## a-InGaZnO4 obtained at a quenching rate of 3 K ps⁻¹, O atom (neighbours In at 2.08 Å (which has 5 O), In at 2.10 Å (4 O), In at 2.17 Å (6 O); 2.85 Å from the defect) at an O vacancy (charge 0; the missing O was bonded to 1 In, 1 Ga and 2 Zn; nearest metals Ga at 1.7 Å, Zn at 1.7 Å, In at 2.6 Å, Zn at 2.8 Å and Ga at 3.7 Å)
r²SCAN results
remark: not checked against measurements; a learned potential made the glass; with the core hole its sign may differ
O 1s XPS binding energy shift (initial-state approximation) referenced to the mean of all O sites in the defect-free film: -0.17 eV
ΔEB(O 1s, initial state) with respect to the same site in the defect-free cell: -1.02 eV

## methylated amorphous SiO2 (a model of SiOCH), with 2.8 Si-CH3 and 1.4 OH per nm², reaction CF3COOH → O2CCF3* + H* (opening one of the surface's Si-O bonds), 1.45 nm² cell, gas at 10 Pa
transition-state theory on r²SCAN+rVV10 results
remark: this method missed its lab check on sticking probabilities; one patch of a glass that a learned potential made; the product can fall back, so it assumes a further step that takes 1 s; the slab may have a lower form; with estimated vibrations
lg(r_net / s⁻¹) per site, competing pathways excluded, T = 150 °C: -16.4
lg(r_net / s⁻¹) per site, competing pathways excluded, T = 250 °C: -16.0
lg(r_net / s⁻¹) per site, competing pathways excluded, T = 350 °C: -15.7
lg(r_net / s⁻¹) per site, competing pathways excluded, T = 450 °C: -15.5

## the reaction Ru(acac)2(CO)2(g) → Ru(s) + 5/2 C2H4(g) + 6 CO(g) + CH4(g), acac: acetylacetonate
rev-vdW-DF2 results
remark: this method missed its lab check, putting depositions too far uphill
electronic reaction energy ΔEr: 7.99 eV
thermodynamic driving force as ΔG of reaction at 200 °C, each gas at 1 bar: 0.98 eV
thermodynamic driving force as ΔG of reaction at 300 °C, each gas at 1 bar: -0.33 eV
thermodynamic driving force as ΔG of reaction at 400 °C, each gas at 1 bar: -1.63 eV

## monoclinic hafnium dioxide, Ru in an interstitial position (Ru_i), net spin 0 μB at charge 0 and 1 μB at charge -1, in a metastable form at charge 0
HSE06 results
remark: a lower electronic state was found; one charge is never the lowest (negative U); the host also self-traps holes; such energies were too low in their lab check
vertical luminescence energy for valence-band hole capture, initial defect charge -1: 2.88 eV

## gaseous WF2(NH2), name: amidodifluorotungsten
ωB97M-V without VV10//ωB97X-D3(BJ) results
remark: not checked against measurements; a ground state's spin is unsure
static electronic polarizability (αxx + αyy + αzz)/3: 8.40 Å3

## gaseous GaBr3(NCMe), name: (acetonitrile)tribromogallium
PBE0-D3(BJ)//ωB97X-D3(BJ) results
remark: not checked against measurements
VIE: 9.34 eV
IP_ad: 8.97 eV
adiabatic electron affinity (anion is a weakly bound complex of fragments): 1.74 eV
VDE (fragmented anion, loosely held together): 3.63 eV

## gas-phase ion-pair formation e⁻ + Ir(CO)(PMe3) → Ir(PMe3)⁻ + CO⁺ + e⁻
r²SCAN-D4//ωB97X-D3(BJ) results
remark: not checked against measurements; includes a large, rough spin-orbit shift; a ground state's spin is unsure
thermochemical onset at 0 K: 16.24 eV